Calculated properties

Within rev-vdW-DF2, the sublimation Hf2(acac)2(OiPr)6(s) → Hf2(acac)2(OiPr)6(g) (molecular crystal, space group P-1, 1 formula unit per primitive cell, hypothetical packing copied from the Zr analogue) (remark: this method missed its lab check on differences between like compounds; this functional's sublimation energies depend on the pseudopotentials) is found to have a static sublimation energy (no vibrations) of 167.3 kJ/mol, a sublimation enthalpy at 298 K of 165.1 kJ/mol, an energy to separate the crystal into unrelaxed molecules of 174.0 kJ/mol and an energy change of a free molecule on relaxing from its shape in the crystal of -6.7 kJ/mol.
solid Ti(C9H20N3)2Cl2 (C9H20N3 has SMILES CCN=C([N-]C(C)(C)C)N(C)C) (hypothetical molecular crystal built by substitution in the Zr analogue's structure, P21/c, 4 f.u. in the primitive cell, crystallographic disorder replaced by an ordered arrangement) was studied in r2SCAN+rVV10//rev-vdW-DF2 (remark: the same calculation in rev-vdW-DF2 missed its lab check on differences between like compounds), where its static sublimation energy (no vibrations) equals 171.8 kJ/mol and its sublimation enthalpy at 298 K (estimated as the static energy minus 2RT) equals 166.9 kJ/mol.
Within r2SCAN-D4//rev-vdW-DF2, solid Fe(C10H16NO2)(hmds) (C10H16NO2 has SMILES CC([O-])=CC(C)=NCC1CCCO1) (P21/c phase, molecular solid, 4 formula units in each primitive cell) (remark: the same calculation in rev-vdW-DF2 missed its lab check on differences between like compounds) is found to have a static sublimation energy (no vibrations) of 132.0 kJ/mol, a sublimation enthalpy at 298 K (estimated as the static energy minus 2RT) of 127.0 kJ/mol and a D4 dispersion part of the static sublimation energy of 85.3 kJ/mol.
Within rev-vdW-DF2, solid Yb(C11H24N3)(C5H5)2 (C11H24N3 has SMILES CC(C)[N-]C(=NC(C)(C)C)NC(C)C) (molecular crystal, space group Pbca, Z = 8) (remark: this method missed its lab check on differences between like compounds; this functional's sublimation energies depend on the pseudopotentials) is found to have a static sublimation energy (no vibrations) of 139.2 kJ/mol, a sublimation enthalpy at 298 K (estimated as the static energy minus 2RT) of 134.2 kJ/mol, an energy to separate the crystal into unrelaxed molecules of 143.8 kJ/mol and an energy change of a free molecule on relaxing from its shape in the crystal of -4.7 kJ/mol.
the sublimation 1/2 Zr2(C6H15NSi)2(NMe2)4(s) → ZrC10H27N3Si(g) (C6H15NSi has SMILES CC[Si]([N-2])(CC)CC) (molecular crystal, space group P21/c, 2 formula units per primitive cell, hypothetical packing copied from the Ti analogue) was studied in r2SCAN+rVV10//rev-vdW-DF2 (remark: the same calculation in rev-vdW-DF2 missed its lab check on differences between like compounds), where its static sublimation energy (no vibrations) equals 325.9 kJ/mol and its sublimation enthalpy at 298 K equals 323.5 kJ/mol.
solid C6H18Cl2NSbSi2 (SMILES C[Si](C)(C)[N]([Sb]([Cl])[Cl])[Si](C)(C)C) (P-1 phase, molecular solid, 4 formula units in each primitive cell) was studied in r2SCAN-D4//rev-vdW-DF2 (remark: the same calculation in rev-vdW-DF2 missed its lab check on differences between like compounds), where its static sublimation energy (no vibrations) equals 92.6 kJ/mol, its sublimation enthalpy at 298 K (estimated as the static energy minus 2RT) equals 87.6 kJ/mol and its D4 dispersion part of the static sublimation energy equals 58.2 kJ/mol.
Within r2SCAN+rVV10//rev-vdW-DF2, the sublimation 1/2 Mg2(C9H20NSi)4(s) → MgC18H40N2Si2(g) (C9H20NSi has SMILES C[Si](C)(C)[N-]C1CCCCC1) (molecular crystal, space group P-1, 1 formula unit per primitive cell) (remark: the same calculation in rev-vdW-DF2 missed its lab check on differences between like compounds) is found to have a static sublimation energy (no vibrations) of 214.0 kJ/mol and a sublimation enthalpy at 298 K of 207.8 kJ/mol.
Within rev-vdW-DF2, solid Zr(C16H25NSi)(NMe2)2 (C16H25NSi has SMILES CC(C)(C)[N-][Si](C)(C)[c-]1cc2c(c1)C1CCC2C1) (molecular crystal, space group Pbca, 8 formula units per primitive cell, an ordered model of a disordered crystal) (remark: this method missed its lab check on differences between like compounds; this functional's sublimation energies depend on the pseudopotentials) is found to have a static sublimation energy (no vibrations) of 128.5 kJ/mol, a sublimation enthalpy at 298 K (estimated as the static energy minus 2RT) of 123.6 kJ/mol, an energy to separate the crystal into unrelaxed molecules of 131.4 kJ/mol and an energy change of a free molecule on relaxing from its shape in the crystal of -2.9 kJ/mol.
the sublimation Al2(C5H10N)2(Me)4(s) → Al2(C5H10N)2(Me)4(g) (C5H10N has SMILES [NH-]C1CCCC1) (P41212 molecular crystal, primitive cell of 4 formula units) was studied in r2SCAN-D4//rev-vdW-DF2 (remark: the same calculation in rev-vdW-DF2 missed its lab check on differences between like compounds), where its static sublimation energy (no vibrations) equals 111.2 kJ/mol, its sublimation enthalpy at 298 K equals 108.2 kJ/mol and its D4 dispersion part of the static sublimation energy equals 74.0 kJ/mol.